Simulation summary

r2SCAN on HSE06 geometries gives the Lu_Hf–Liᵢ complex in baddeleyite-type HfO₂ (charge state +1, total spin 1/2, approximate point group C1) a net spin on all the Hf atoms of -0.05 electrons, a net spin on all the Li atoms of 0.00 electrons, a net spin on all the Lu atoms of 0.01 electrons and a net spin on all the O atoms of 1.04 electrons.
HSE06 on r2SCAN geometries predicts that an O atom (bonded to 3 Ga; 2.80 Å from the defect) at interstitial H (charge -1; as H on metal; nearest metals Ga at 1.5 Å, Ga at 2.7 Å, Ga at 2.9 Å, In at 3.2 Å and Ga at 3.3 Å) in amorphous In-Ga-O with In:Ga = 1:5 (remark: such values missed their lab check; a learned potential made the glass; usually not the lowest form at this charge; includes a lasting rearrangement of the glass) has a quadrupole coupling C_Q of ¹⁷O of 6.29 MHz.
HSE06 on r2SCAN geometries gives a Zn atom (bonded to 4 O at 1.92 to 2.06 Å) in amorphous In-Zn oxide (In:Zn = 5:1) (defect-free, quenched sample 6) (remark: such values missed their lab check; a learned potential made the glass) a quadrupole coupling C_Q of ⁶⁷Zn of -23.0 MHz.
DFT-r2SCAN gives Ru dissolved in hexagonal Pd₂Si (P-62m) (rich limits from the elemental reference phases or the onset of spontaneous vacancy formation, neglecting secondary compound phases) (remark: this method missed its lab check) an equilibrium activation energy of diffusion by Pd vacancies, from its most stable site (Pd-rich) of 2.88 eV and an equilibrium activation energy of diffusion by Pd vacancies, from its most stable site (Si-rich) of 1.84 eV.
DD-PBE0 predicts that O₂ as a molecular interstitial in an amorphous oxide with cation composition In:Zn = 2:1 (E_F at the CBM, relative to O₂ gas) (remark: a learned potential made the glass; not checked against measurements, and a related check on crystals missed; without dispersion) has a standard deviation over sites beside voids of the formation energy (charge 0) of 0.33 eV.
transition-state theory on RPBE//r2SCAN+rVV10 predicts that the reaction O-Zr(C5H5)(NMe2)2* + O3 → O-Zr(C5H5)(NMe2)(NMeCH2-OOOH)* (oxidant's insertion; following O-H* + ZrCp(NMe2)3 → O-Zr(C5H5)(NMe2)2* + HNMe2; the grafted Zr is bonded to two O of the surface) on hydroxylated m-ZrO₂(-111), OH_br density = 4.5 nm⁻² (br = bridging) (1.33 nm² surface cell) (remark: not checked against measurements; a barrierless path may exist; a lower path may exist; a spin crossing wasn't calculated; one determinant describes ozone poorly; other bonds change too) has a log10 of the rate of crossing the barrier in s⁻¹ (from the gas at 1 Torr, per free site, 200 °C) of -4.0, a log10 of the rate of crossing the barrier in s⁻¹ (from the gas at 1 Torr, per free site, 300 °C) of -3.0 and a log10 of the rate of crossing the barrier in s⁻¹ (from the gas at 1 Torr, per free site, 400 °C) of -2.3.
optB88-vdW//rev-vdW-DF2 gives TaCl5 adsorbed on Al-terminated Al3Ta(110) precovered with 17.9 Ta per nm² (1.4 nm² cell) (remark: the same calculation in rev-vdW-DF2 missed its lab check on clean surfaces; an adsorbed state may be short-lived; it may split as it lands) an adsorption energy (negative if bound) of -6.63 eV and a change in adsorption energy from the clean surface (positive if weaker) of -4.30 eV.
r2SCAN+rVV10 predicts that a polar o-phase (Pca21) Hf₀.₅Zr₀.₅O₂ (011) film with 8 layers of metal ions and vacuum on both sides (slab with 3 additional O per side in a 37 Å² cell forming surface peroxide, c as the polar axis, Hf planes alternating with Zr planes) (remark: not checked against measurements; includes the effect of the field from its faces' net charge) has an excess stress per face along the cell's 5.25 Å edge (positive if tensile) of -2.36 N/m, an excess stress per face perpendicular to the cell's 5.25 Å edge (positive if tensile) of -1.63 N/m and a magnitude of the shear excess stress per face along the cell's 5.25 Å edge of 1.20 N/m.